DFT results

HSE06-D3(BJ)//r2SCAN+rVV10 run on α-cristobalite SiO2(101) with 4.9 NH2 per nm², etch step (*O)3Si(NH2) + H2O(g) → (*O)2Si(NH2)(OH) + *OH (H2O breaking the Si-O back bond), 1.63 nm² cell (remark: r2SCAN+rVV10 missed its lab check on barriers; the surface is metastable, as it has a lower form) finished: activation barrier (from the adsorbed state) = 1.75 eV, transition-state energy (relative to the separated reactants) = 1.27 eV, reverse barrier = 1.29 eV